Tl2FeGeTe4 [I-42m], (100) surface, 8.2 Å film by PBEsol -> mean distance to the nearest neighbour 2.783 Å, distance between the film's outermost nuclei 6.905 Å, shortest distance between two atoms 2.546 Å
NiCoFe2(110) [#47], 6.1 Å slab by PBEsol -> mean distance to the nearest neighbour 2.446 Å, distance between the film's outermost nuclei 4.017 Å, shortest distance between two atoms 2.444 Å
LaB6(110) [#221], 11.7 Å slab by r2SCAN -> mean distance to the nearest neighbour 1.866 Å, distance between the film's outermost nuclei 10.52 Å, shortest distance between two atoms 1.662 Å
wurtzite ZnO [P63mc], (10-10) surface, 8.4 Å film by PBEsol -> mean distance to the nearest neighbour 1.898 Å, distance between the film's outermost nuclei 6.551 Å, shortest distance between two atoms 1.842 Å